Simulation summary

[DFT-r2SCAN] CdSbTe2Cl (space group C2/m, no. 12): transverse wave speed c_T in a polycrystalline solid = 1.516 km/s, Debye temperature from elastic wave velocities = 158.4 K
[EAM (force field)] Ta2Ni3PdAu2 (space group Ibam, no. 72), Ibam ordered phase, 50% dissimilar pairs: transverse wave speed c_T in a polycrystalline solid = 1.571 km/s, Debye temperature from elastic wave velocities = 215.8 K
[rVV10] MnTaMoIr (space group P-43m, no. 215): transverse wave speed c_T in a polycrystalline solid = 2.470 km/s, Debye temperature from elastic wave velocities = 330.2 K
[SevenNet-l3i5 (machine-learned potential)] LaMnRuP2 (space group C2): transverse wave speed c_T in a polycrystalline solid = 2.220 km/s, Debye temperature from elastic wave velocities = 287.1 K
[DFT-HSE06] RhPdIn2 (space group P4/mmm), started as P4/mmm (form 2): transverse wave speed c_T in a polycrystalline solid = 1.991 km/s, Debye temperature from elastic wave velocities = 260.2 K
[DFT-r2SCAN] ZrZnInAl (space group Pmmm, no. 47): transverse wave speed c_T in a polycrystalline solid = 3.191 km/s, Debye temperature from elastic wave velocities = 399.3 K
[DFT-r2SCAN] PtHgF6 (space group R-3, no. 148) (remark: doubtful: two programs disagree under PBEsol): transverse wave speed c_T in a polycrystalline solid = 1.226 km/s, Debye temperature from elastic wave velocities = 170.2 K
[DFT-r2SCAN] CrB-type YGe: transverse wave speed c_T in a polycrystalline solid = 3.140 km/s, Debye temperature from elastic wave velocities = 365.0 K
[MACE-MPA-0 (machine-learned potential)] RuFeCoGa (space group P-42m, no. 111): transverse wave speed c_T in a polycrystalline solid = 3.089 km/s, Debye temperature from elastic wave velocities = 439.5 K
[MACE-MPA-0 (machine-learned potential)] ZrCo2Al (space group Pm-3m, no. 221): transverse wave speed c_T in a polycrystalline solid = 2.714 km/s, Debye temperature from elastic wave velocities = 377.4 K
[DFT-PBEsol] CsHg2GaTe4 (space group I222, no. 23): transverse wave speed c_T in a polycrystalline solid = 1.081 km/s, Debye temperature from elastic wave velocities = 107.4 K
[PET-OMat-S (machine-learned potential)] CaFeRhP2 (space group C2, no. 5): transverse wave speed c_T in a polycrystalline solid = 3.504 km/s, Debye temperature from elastic wave velocities = 463.1 K
[DFT-r2SCAN] Rb2GeSb2 (space group Ibam): transverse wave speed c_T in a polycrystalline solid = 1.327 km/s, Debye temperature from elastic wave velocities = 128.5 K
[DFT-HSE06] FeGa2Al6 (space group P-62m, no. 189): transverse wave speed c_T in a polycrystalline solid = 2.928 km/s, Debye temperature from elastic wave velocities = 389.5 K
[MACE-MPA-0 (machine-learned potential)] Sr2PdLiAs2 (space group Pmma, no. 51): transverse wave speed c_T in a polycrystalline solid = 2.310 km/s, Debye temperature from elastic wave velocities = 266.7 K
[DFT-r2SCAN] PtGe3SSe3 (space group Cm, no. 8) (remark: doubtful: it relaxed to a cell whose proportions differ from the given one's by over 8%): transverse wave speed c_T in a polycrystalline solid = 1.236 km/s, Debye temperature from elastic wave velocities = 140.7 K